Relaxed structures from a DFT study of In on Hf's site near the interface of amorphous HfO2 on amorphous In3GaZn2O8

They can include metastable forms and reference structures, such as a clean host or a free molecule. Learned potentials proposed many of the starting structures, and made any amorphous part.

A periodic cell (Ga10Hf39In31O160Zn20, charge +1), relaxed in r2SCAN:
260
Lattice="11 0 0 0 11 0 0 0 26.6804" pbc="T T T"
O 7.891 0.906 0.047
O 4.308 5.73 0.345
In 1.689 9.247 0.256
O 5.043 0.015 0.538
O 3.431 8.252 0.738
Ga 0.854 4.071 0.753
O 10.499 5.378 0.902
In 9.626 1.823 0.958
Zn 5.02 1.889 1.073
O 0.356 7.795 1.143
O 6.985 5.316 1.438
Zn 6.904 7.403 1.439
O 7.406 9.594 1.494
O 8.839 7.327 1.647
In 9.624 9.374 1.793
O 0.576 2.613 1.941
O 0.699 10.216 1.916
In 1.873 0.952 2.004
O 1.924 5.048 2.001
In 4.827 9.492 1.953
Zn 7.186 0.428 2.135
In 3.637 6.501 2.126
In 8.869 5.236 2.342
O 3.556 2.164 2.423
Zn 5.899 4.119 2.431
Ga 0.708 6.452 2.405
O 9.198 0.385 2.477
O 6.397 2.272 2.511
O 9.12 3.177 2.777
O 5.367 7.605 2.771
O 3.126 10.412 2.958
Zn 3.013 3.795 3.308
O 2.087 7.33 3.309
O 4.59 5.011 3.481
O 5.803 10.719 3.493
O 10.492 5.891 3.668
In 1.528 9.245 3.712
Zn 4.262 0.862 3.819
O 10.256 9.085 3.897
Zn 7.708 2.397 3.964
In 10.986 3.386 3.983
O 0.68 1.269 4.258
O 7.876 5.611 4.253
In 9.931 0.124 4.51
In 5.764 6.569 4.66
In 9.227 7.371 4.656
O 1.849 3.93 4.812
O 7.268 8.082 4.907
O 7.998 0.694 4.967
In 6.635 9.951 5.29
O 3.504 1.367 5.469
O 7.058 3.09 5.701
O 9.799 3.653 5.654
O 3.841 6.92 5.676
O 1.847 9.313 5.766
Ga 8.107 4.638 5.854
In 1.54 1.167 6.213
In 2.619 5.272 6.203
O 4.737 9.732 6.301
O 6.291 5.483 6.378
O 10.651 0.052 6.519
O 9.905 7.928 6.54
Ga 3.357 8.483 6.519
Ga 4.26 0.433 6.88
Zn 5.511 3.6 6.864
In 7.639 1.418 6.987
Zn 0.306 9.182 6.968
O 7.425 10.352 7.201
O 5.561 1.603 7.412
O 8.812 5.317 7.449
O 3.841 4.24 7.496
O 1.037 5.53 7.479
In 10.585 3.984 7.672
O 2.739 0.321 7.887
O 0.861 2.266 7.916
Ga 9.151 7.058 7.931
O 9.091 2.333 8.098
Zn 6.377 6.07 8.184
O 2.857 8.099 8.261
In 10.342 0.593 8.568
O 6.336 4.089 8.805
O 7.546 7.557 8.751
O 0.509 9.768 8.853
Zn 1.477 6.737 8.97
In 7.031 9.672 9.094
Zn 2.146 1.944 9.338
O 10.427 7.027 9.27
Zn 5.418 1.315 9.422
In 2.652 9.809 9.502
In 4.321 4.474 9.565
O 4.976 10.386 9.59
O 7.288 1.21 9.692
O 9.062 10.046 9.722
In 8.021 3.373 9.754
O 10.054 4.254 9.796
O 5.283 6.439 9.827
O 3.99 2.453 9.879
O 2.649 5.653 10.23
Ga 10.522 8.811 10.245
O 10.452 1.206 10.536
O 2.315 0.465 10.722
O 1.34 8.015 10.698
Ga 9.816 5.923 10.775
In 7.017 7.073 11.025
In 3.759 7.208 11.096
In 8.533 0.571 11.245
O 1.658 2.963 11.195
O 8.022 5.273 11.173
O 6.662 9.11 11.171
O 9.189 7.682 11.314
In 10.608 3.053 11.59
O 3.547 9.17 11.588
Ga 5.156 10.138 11.565
O 8.498 2.7 11.764
Zn 0.793 0.414 11.868
In 3.572 1.938 11.924
O 4.065 4.088 12.083
In 2.035 4.796 12.114
O 10.834 9.712 12.075
O 5.441 0.908 12.218
O 10.876 5.249 12.178
O 5.385 6.78 12.532
In 1.347 8.347 12.783
Zn 8.065 4.223 12.909
In 9.146 8.804 13.093
O 8.107 10.718 13.057
O 10.803 1.523 13.161
O 2.587 6.599 13.184
Ga 4.996 5.117 13.257
O 2.585 0.987 13.534
O 5.225 9.876 13.664
O 6.408 4.109 13.793
O 10.709 7.506 13.875
O 1.221 3.919 13.959
O 7.727 7.651 13.985
Zn 5.885 8.063 13.977
Hf 6.358 0.459 14.218
Zn 3.394 10.371 14.324
O 9.218 4.574 14.423
Hf 10.981 5.589 14.389
Zn 9.754 0.719 14.655
Hf 1.199 2.018 14.701
O 2.241 8.789 14.662
O 4.324 5.315 14.994
O 5.194 1.962 15.082
Hf 3.138 7.004 15.335
O 8.061 0.479 15.402
O 0.481 10.98 15.371
Zn 8.294 6.741 15.537
O 10.4 2.429 15.65
O 4.894 8.004 15.646
Hf 5.815 3.921 15.771
O 1.488 5.929 15.826
O 2.459 2.398 16.227
O 5.842 10.801 16.169
O 9.985 5.963 16.274
O 3.12 10.754 16.263
O 7.475 2.837 16.399
O 6.976 5.47 16.364
Hf 9.248 3.89 16.469
Hf 1.373 9.757 16.66
Hf 4.344 1.234 16.855
O 7.631 8.024 16.945
Hf 5.801 8.975 17.173
Hf 7.788 0.956 17.335
O 4.661 3.424 17.345
O 2.52 7.857 17.263
O 10.818 8.331 17.319
O 0.141 4.089 17.575
O 9.49 10.751 17.642
Hf 0.678 6.468 17.664
Hf 2.026 3.334 17.925
O 9.241 2.135 18.25
O 5.956 1.299 18.336
O 8.618 4.694 18.269
Hf 7.039 6.09 18.317
Hf 9.045 8.855 18.265
O 5.306 7.408 18.397
O 4.48 9.922 18.517
O 7.224 10.056 18.493
O 1.312 10.678 18.459
O 3.375 1.887 18.677
O 2.21 5.203 18.693
O 0.914 2.126 19.122
Hf 10.499 0.577 19.237
O 5.995 4.837 19.321
O 10.726 5.851 19.43
O 8.292 7.293 19.371
Hf 3.586 8.157 19.354
Hf 5.244 3.012 19.46
Hf 10.069 3.7 19.48
O 1.477 7.728 19.68
O 10.033 9.503 19.94
Hf 5.905 10.674 20.035
Hf 2.521 0.657 20.078
O 6.844 2.553 20.544
Hf 1.512 5.783 20.636
O 4.559 1.047 20.726
O 9.853 1.938 20.717
O 3.598 6.595 20.651
O 2.72 9.686 20.722
O 8.785 4.49 20.817
O 5.083 9.026 20.907
O 0.655 0.174 21
O 0.558 3.963 21.014
In 9.274 6.472 21.038
O 4.249 3.698 21.123
Hf 0.689 9.055 21.176
O 7.338 10.665 21.377
O 2.327 1.889 21.717
O 0.139 7.007 21.858
Hf 0.355 2.118 22.082
Hf 7.527 3.572 22.089
Hf 4.351 5.49 22.213
O 7.983 7.61 22.157
O 6.345 5.229 22.362
O 2.235 5.637 22.541
Hf 3.897 9.122 22.593
Hf 4.17 2.143 22.652
Hf 8.173 9.52 22.683
O 1.951 8.574 22.827
O 10.189 9.415 22.783
O 4.21 0.016 23.115
O 6.195 2.382 23.3
O 8.658 5.207 23.269
O 4.78 7.36 23.294
O 8.891 2.555 23.354
O 4.008 4.037 23.617
O 0.613 0.648 23.736
O 0.458 3.22 23.817
Hf 7.195 6.581 23.806
Hf 1.306 6.87 23.81
O 7.211 8.662 24.286
O 8.584 10.901 24.306
O 3.224 1.817 24.558
Hf 9.746 4.12 24.57
Hf 7.501 1.704 24.731
Hf 10.491 10.239 24.685
O 10.855 5.907 24.868
O 3.715 9.191 24.871
O 6.12 0.182 24.95
O 5.701 5.753 25.012
O 2.761 6.301 25.056
O 0.557 8.488 25.239
Hf 4.12 0.103 25.266
Hf 1.196 1.862 25.286
O 8.104 3.444 25.636
Hf 3.881 4.299 25.595
O 8.302 6.352 25.581
Hf 4.438 7.365 25.601
Hf 7.269 9.85 26.061
O 10.832 0.542 26.21
O 10.649 3.085 26.225
O 9.276 9.134 26.238
O 5.323 3.134 26.342
O 2.196 3.484 26.304
Zn 6.811 4.72 26.293
Hf 9.996 7.091 26.347
O 2.375 0.308 26.519
O 5.994 8.287 26.588

A periodic cell (Ga10Hf39In31O160Zn20, charge -1), relaxed in r2SCAN:
260
Lattice="11 0 0 0 11 0 0 0 26.6804" pbc="T T T"
O 7.902 0.919 0.017
O 4.302 5.732 0.344
In 1.691 9.242 0.252
O 5.033 0.011 0.532
O 3.433 8.252 0.741
Ga 0.851 4.062 0.75
In 9.618 1.819 0.949
O 10.502 5.372 0.903
Zn 5.04 1.878 1.078
O 0.368 7.784 1.133
O 6.981 5.293 1.437
Zn 6.895 7.38 1.419
O 7.399 9.613 1.488
O 8.841 7.321 1.639
In 9.6 9.372 1.794
O 0.579 2.605 1.936
O 0.691 10.208 1.908
In 1.874 0.942 1.991
O 1.925 5.039 1.998
In 4.854 9.488 1.951
In 3.635 6.5 2.126
Zn 7.202 0.418 2.204
In 8.866 5.239 2.335
O 3.555 2.155 2.423
Zn 5.896 4.11 2.446
Ga 0.705 6.443 2.397
O 9.218 0.391 2.48
O 6.397 2.267 2.515
O 9.124 3.178 2.764
O 5.365 7.596 2.772
O 3.123 10.401 2.944
Zn 3.011 3.787 3.305
O 2.083 7.32 3.308
O 4.582 5.008 3.481
O 5.787 10.705 3.524
O 10.498 5.883 3.667
In 1.526 9.239 3.7
Zn 4.249 0.85 3.822
O 10.256 9.078 3.894
Zn 7.722 2.41 3.962
In 10.981 3.386 3.982
O 7.878 5.609 4.242
O 0.68 1.268 4.262
In 9.935 0.119 4.508
In 5.763 6.569 4.663
In 9.226 7.361 4.652
O 1.847 3.921 4.809
O 7.274 8.086 4.886
O 8.001 0.686 4.955
In 6.633 9.944 5.304
O 3.496 1.345 5.476
O 9.783 3.648 5.644
O 7.039 3.089 5.68
O 3.83 6.91 5.674
O 1.839 9.296 5.758
Ga 8.077 4.641 5.857
In 1.534 1.168 6.218
In 2.605 5.262 6.212
O 4.736 9.711 6.32
O 6.304 5.505 6.37
O 10.65 0.041 6.515
O 9.892 7.926 6.539
Ga 3.348 8.47 6.519
Ga 4.251 0.414 6.891
Zn 5.488 3.589 6.873
In 7.621 1.424 6.965
Zn 0.303 9.171 6.965
O 7.443 10.349 7.201
O 5.556 1.572 7.415
O 8.809 5.309 7.449
O 3.814 4.234 7.505
O 1.007 5.535 7.461
In 10.572 3.98 7.663
O 2.723 0.305 7.886
O 0.849 2.261 7.915
Ga 9.139 7.051 7.93
O 9.073 2.326 8.084
Zn 6.359 6.062 8.178
O 2.845 8.094 8.261
In 10.315 0.581 8.559
O 7.535 7.554 8.747
O 6.329 4.079 8.805
O 0.493 9.759 8.848
Zn 1.467 6.727 8.959
In 7.021 9.672 9.091
Zn 2.127 1.944 9.347
O 10.415 7.02 9.27
Zn 5.411 1.309 9.424
In 2.635 9.803 9.509
In 4.307 4.464 9.559
O 4.965 10.378 9.587
O 7.282 1.198 9.702
O 9.051 10.031 9.722
In 8.015 3.357 9.754
O 10.045 4.24 9.793
O 5.271 6.432 9.823
O 3.981 2.443 9.879
O 2.64 5.65 10.224
Ga 10.511 8.798 10.245
O 10.432 1.205 10.515
O 2.307 0.458 10.729
O 1.338 8.022 10.697
Ga 9.804 5.909 10.769
In 7.009 7.064 11.015
In 3.749 7.203 11.094
In 8.532 0.562 11.249
O 1.651 2.969 11.179
O 8.008 5.26 11.161
O 6.644 9.095 11.161
O 9.173 7.666 11.316
In 10.604 3.035 11.597
O 3.542 9.163 11.592
Ga 5.15 10.133 11.565
O 8.491 2.692 11.768
Zn 0.767 0.393 11.852
In 3.557 1.928 11.926
O 4.057 4.085 12.075
In 2.026 4.796 12.105
O 10.807 9.698 12.064
O 5.432 0.901 12.215
O 10.867 5.245 12.172
O 5.38 6.775 12.528
In 1.349 8.359 12.778
Zn 8.066 4.222 12.906
O 8.072 10.693 13.04
In 9.135 8.796 13.092
O 10.819 1.516 13.153
O 2.584 6.599 13.173
Ga 4.986 5.112 13.251
O 2.607 1.005 13.561
O 5.221 9.867 13.666
O 6.402 4.108 13.779
O 10.715 7.514 13.867
O 1.225 3.932 13.951
O 7.723 7.637 13.988
Zn 5.883 8.056 13.977
Hf 6.361 0.447 14.217
Zn 3.392 10.384 14.333
O 9.21 4.595 14.417
Hf 10.98 5.599 14.383
Zn 9.781 0.73 14.687
Hf 1.185 2.037 14.704
O 2.253 8.785 14.656
O 4.318 5.309 14.986
O 5.2 1.954 15.078
Hf 3.142 7.003 15.335
O 8.072 0.473 15.388
O 0.493 10.956 15.365
Zn 8.289 6.722 15.543
O 10.431 2.431 15.668
O 4.9 7.998 15.65
Hf 5.827 3.914 15.763
O 1.494 5.926 15.821
O 2.467 2.406 16.233
O 5.85 10.797 16.17
O 10.003 5.967 16.257
O 3.126 10.75 16.276
O 7.491 2.834 16.375
O 6.942 5.486 16.364
Hf 9.272 3.885 16.458
Hf 1.378 9.751 16.661
Hf 4.35 1.238 16.856
O 7.644 8.03 16.937
Hf 5.813 8.967 17.18
Hf 7.797 0.954 17.325
O 4.688 3.418 17.338
O 2.527 7.852 17.262
O 10.822 8.319 17.325
O 0.143 4.104 17.59
O 9.496 10.738 17.63
Hf 0.669 6.448 17.662
Hf 2.016 3.331 17.93
O 8.61 4.676 18.235
O 5.965 1.302 18.331
O 9.234 2.114 18.264
Hf 7.053 6.048 18.332
Hf 9.048 8.846 18.265
O 5.307 7.416 18.399
O 4.488 9.929 18.523
O 7.231 10.058 18.497
O 1.31 10.672 18.459
O 3.381 1.894 18.678
O 2.216 5.202 18.697
O 0.915 2.117 19.124
Hf 10.493 0.579 19.23
O 5.961 4.86 19.35
O 10.725 5.86 19.439
O 8.288 7.289 19.374
Hf 3.595 8.16 19.352
Hf 5.264 3.026 19.465
Hf 10.03 3.709 19.472
O 1.482 7.733 19.683
O 10.031 9.502 19.942
Hf 5.909 10.693 20.034
Hf 2.518 0.661 20.073
O 6.827 2.52 20.559
Hf 1.506 5.782 20.632
O 4.539 1.034 20.73
O 9.844 1.94 20.717
O 3.6 6.605 20.659
O 2.719 9.691 20.724
O 8.77 4.504 20.812
O 5.085 9.035 20.906
O 0.649 0.176 20.998
O 0.55 3.966 21.009
In 9.272 6.472 21.044
O 4.243 3.691 21.128
Hf 0.691 9.056 21.169
O 7.335 10.656 21.386
O 2.322 1.888 21.719
O 0.137 7.011 21.863
Hf 0.349 2.129 22.069
Hf 7.521 3.561 22.067
Hf 4.352 5.485 22.205
O 7.973 7.605 22.16
O 6.341 5.221 22.37
O 2.231 5.638 22.538
Hf 4.172 2.14 22.648
Hf 3.897 9.121 22.585
Hf 8.171 9.512 22.688
O 1.951 8.576 22.826
O 10.188 9.408 22.782
O 4.212 0.011 23.117
O 6.186 2.382 23.309
O 8.892 2.555 23.341
O 8.659 5.215 23.274
O 4.776 7.361 23.296
O 4 4.038 23.618
O 0.61 0.648 23.73
O 0.456 3.222 23.812
Hf 7.198 6.574 23.814
Hf 1.303 6.871 23.806
O 7.218 8.657 24.296
O 8.589 10.9 24.294
O 3.219 1.813 24.554
Hf 9.738 4.125 24.56
Hf 7.506 1.7 24.721
Hf 10.49 10.239 24.68
O 6.119 0.178 24.949
O 10.853 5.91 24.868
O 3.706 9.191 24.874
O 5.696 5.75 25.015
O 2.755 6.303 25.056
O 0.557 8.491 25.235
Hf 4.119 0.102 25.264
Hf 1.191 1.863 25.276
O 8.098 3.449 25.619
Hf 3.879 4.302 25.593
O 8.297 6.353 25.595
Hf 4.436 7.367 25.6
Hf 7.268 9.859 26.08
O 10.834 0.543 26.203
O 10.644 3.086 26.22
O 9.278 9.137 26.238
O 5.31 3.133 26.347
O 2.192 3.484 26.297
Zn 6.803 4.707 26.293
Hf 9.99 7.093 26.352
O 2.371 0.307 26.515
O 5.984 8.286 26.585

A periodic cell (Ga10Hf39In31O160Zn20, charge +1), relaxed in r2SCAN:
260
Lattice="11 0 0 0 11 0 0 0 26.6804" pbc="T T T"
In 1.695 9.219 0.25
O 4.256 5.69 0.379
O 5.073 10.944 0.523
Ga 0.81 4.059 0.712
O 10.427 5.323 0.797
O 3.454 8.24 0.755
In 9.626 1.791 0.959
O 0.383 7.711 1.045
Zn 5.055 1.826 1.085
O 6.966 5.266 1.411
O 8.822 7.279 1.443
Zn 6.87 7.362 1.442
O 7.407 9.612 1.491
In 9.59 9.331 1.766
O 0.55 2.571 1.864
O 0.683 10.149 1.894
In 1.844 0.914 2.014
O 1.869 5.016 1.985
In 4.824 9.488 2.009
In 3.622 6.463 2.165
Zn 7.216 0.372 2.321
In 8.855 5.232 2.304
O 3.545 2.124 2.408
Ga 0.701 6.444 2.38
O 9.228 0.355 2.472
O 6.408 2.242 2.506
Zn 5.901 4.088 2.468
O 9.128 3.17 2.748
O 5.358 7.579 2.768
O 3.099 10.39 2.964
Zn 3.004 3.752 3.301
O 2.067 7.319 3.288
O 4.572 4.982 3.487
O 10.458 5.912 3.611
O 5.764 10.688 3.559
In 1.505 9.225 3.728
Zn 4.229 0.848 3.844
O 10.231 9.04 3.864
Zn 7.734 2.424 3.968
In 10.972 3.362 3.969
O 0.682 1.244 4.227
O 7.863 5.604 4.217
In 9.929 0.089 4.51
In 5.756 6.566 4.678
In 9.217 7.343 4.693
O 1.829 3.921 4.786
O 7.994 0.676 4.937
O 7.266 8.087 4.863
In 6.628 9.931 5.347
O 3.483 1.35 5.49
O 9.776 3.648 5.625
O 7.035 3.089 5.672
O 3.817 6.911 5.664
Ga 8.071 4.642 5.849
O 1.833 9.282 5.771
In 1.524 1.167 6.222
In 2.597 5.251 6.211
O 4.729 9.711 6.339
O 6.311 5.505 6.372
O 10.652 0.045 6.508
Ga 3.346 8.462 6.539
O 9.887 7.946 6.553
Ga 4.244 0.418 6.91
Zn 5.488 3.588 6.884
In 7.624 1.433 6.961
Zn 0.307 9.177 6.993
O 7.463 10.358 7.216
O 5.56 1.573 7.414
O 8.821 5.325 7.424
O 3.813 4.239 7.503
O 1 5.538 7.455
In 10.564 3.983 7.662
O 2.713 0.309 7.896
O 0.843 2.265 7.915
Ga 9.146 7.056 7.946
O 9.071 2.334 8.085
Zn 6.37 6.065 8.183
O 2.84 8.1 8.28
In 10.308 0.591 8.568
O 6.331 4.087 8.805
O 7.54 7.56 8.755
O 0.488 9.774 8.864
Zn 1.461 6.726 8.961
In 7.026 9.677 9.105
O 10.422 7.026 9.281
Zn 5.417 1.328 9.428
Zn 2.126 1.959 9.352
In 2.627 9.819 9.524
In 4.306 4.479 9.559
O 4.973 10.396 9.592
O 7.285 1.225 9.723
O 9.05 10.044 9.741
In 8.009 3.366 9.774
O 10.038 4.254 9.797
O 5.274 6.441 9.819
O 3.982 2.459 9.882
O 2.64 5.667 10.234
Ga 10.509 8.807 10.263
O 10.43 1.213 10.528
O 2.305 0.478 10.744
O 1.33 8.034 10.719
Ga 9.805 5.919 10.786
In 7.009 7.071 11.022
In 3.753 7.229 11.073
O 1.655 2.994 11.184
O 8.01 5.271 11.178
O 6.646 9.104 11.174
In 8.53 0.575 11.264
O 9.182 7.677 11.326
In 10.61 3.05 11.584
O 3.542 9.182 11.595
Ga 5.151 10.151 11.562
O 8.5 2.708 11.8
Zn 0.761 0.402 11.86
In 3.556 1.949 11.927
O 4.054 4.098 12.098
In 2.026 4.822 12.114
O 10.804 9.711 12.1
O 5.437 0.921 12.228
O 10.855 5.249 12.202
O 5.366 6.788 12.522
In 1.336 8.357 12.798
Zn 8.095 4.248 12.932
In 9.132 8.799 13.106
O 8.073 10.707 13.062
O 10.838 1.549 13.168
O 2.582 6.618 13.213
Ga 4.991 5.129 13.258
O 2.628 1.045 13.587
O 5.222 9.883 13.658
O 6.425 4.159 13.807
O 10.709 7.51 13.911
O 1.246 3.97 13.968
O 7.717 7.628 13.977
Zn 5.884 8.074 13.951
Hf 6.374 0.461 14.196
Zn 3.399 10.397 14.314
Hf 10.974 5.595 14.422
O 9.166 4.681 14.494
Zn 9.778 0.819 14.685
Hf 1.198 2.078 14.706
O 2.234 8.819 14.685
O 4.352 5.333 15.015
O 5.246 1.999 15.097
Hf 3.15 7.013 15.331
O 0.492 0.043 15.406
O 8.082 0.544 15.402
Zn 8.309 6.705 15.52
O 4.906 8.011 15.635
O 10.434 2.556 15.669
Hf 5.852 3.943 15.769
O 1.508 5.931 15.859
O 5.849 10.8 16.139
O 2.5 2.443 16.234
O 3.145 10.776 16.272
O 10.017 5.975 16.359
O 7.503 2.873 16.459
O 7.044 5.45 16.452
Hf 9.268 3.929 16.567
Hf 1.393 9.792 16.63
Hf 4.369 1.255 16.824
O 7.677 8.074 16.881
Hf 5.844 8.981 17.133
Hf 7.829 0.994 17.335
O 2.564 7.86 17.274
O 10.866 8.357 17.3
O 4.71 3.479 17.373
O 9.538 10.77 17.634
O 0.161 4.119 17.676
Hf 0.719 6.502 17.674
Hf 2.063 3.359 17.927
Hf 9.072 8.882 18.196
O 5.965 1.305 18.299
O 9.307 2.142 18.267
Hf 7.026 6.057 18.386
O 5.343 7.411 18.373
O 8.617 4.661 18.499
O 4.522 9.917 18.514
O 7.264 10.087 18.462
O 1.341 10.699 18.462
O 3.408 1.922 18.676
O 2.258 5.225 18.71
O 0.941 2.142 19.129
Hf 10.534 0.598 19.222
O 8.256 7.358 19.336
Hf 3.632 8.159 19.316
Hf 5.285 3.018 19.42
Hf 10.156 3.725 19.512
O 5.973 4.882 19.469
O 10.757 5.892 19.482
O 1.534 7.744 19.669
O 10.08 9.432 19.926
Hf 2.558 0.658 20.047
Hf 5.944 10.686 20.002
O 6.954 2.507 20.419
Hf 1.583 5.808 20.635
O 4.596 1.045 20.712
O 9.878 1.994 20.734
O 3.669 6.614 20.658
O 2.782 9.701 20.713
In 9.402 6.754 20.922
O 5.16 9.04 20.907
O 0.678 0.187 20.985
O 0.631 3.984 21.014
O 4.354 3.649 21.152
O 8.929 4.644 21.23
Hf 0.77 9.083 21.165
O 7.408 10.697 21.329
O 2.359 1.89 21.69
O 0.249 7.058 21.859
Hf 7.427 3.387 22.043
Hf 0.397 2.13 22.075
Hf 4.432 5.443 22.171
O 8.023 7.611 22.172
O 6.479 5.162 22.475
O 2.336 5.635 22.523
O 9.235 5.096 22.634
Hf 3.976 9.1 22.578
Hf 4.157 2.103 22.659
Hf 8.198 9.56 22.657
O 2.032 8.586 22.825
O 10.213 9.414 22.755
O 4.221 10.993 23.114
O 6.189 2.296 23.247
O 8.86 2.573 23.316
O 4.921 7.317 23.251
O 4.062 4.022 23.614
O 0.627 0.634 23.714
O 0.466 3.202 23.801
Hf 7.037 6.728 23.77
Hf 1.366 6.866 23.781
O 7.144 8.753 24.23
O 8.611 10.919 24.257
Hf 9.748 4.147 24.541
O 3.213 1.795 24.553
Hf 7.528 1.684 24.731
Hf 10.502 10.219 24.662
O 10.957 5.852 24.832
O 3.779 9.148 24.862
O 6.115 0.212 24.956
O 2.811 6.281 25.022
O 5.703 5.766 25.082
O 8.476 6.187 25.113
O 0.565 8.46 25.206
Hf 4.119 0.075 25.267
Hf 1.183 1.836 25.271
O 8.049 3.503 25.514
Hf 3.848 4.29 25.584
Hf 4.432 7.346 25.696
O 10.579 3.051 26.134
Hf 7.247 9.88 26.094
O 10.848 0.502 26.197
O 9.247 9.094 26.158
O 5.27 3.097 26.344
O 2.146 3.487 26.259
Zn 6.716 4.614 26.302
Hf 10.004 7.068 26.265
O 2.387 0.268 26.514
O 6.071 8.224 26.537
O 7.933 0.931 26.661
